{"compound": "AgAl₂LiSe₈Sn₂", "space_group": "Imm2, no. 44", "method": "PET-OMat-S (machine-learned potential)", "volume per atom [A^3/atom]": 24.3}
{"compound": "Co₃CuTi₈", "space_group": "C222, no. 21", "method": "r²SCAN", "volume per atom [A^3/atom]": 14.9}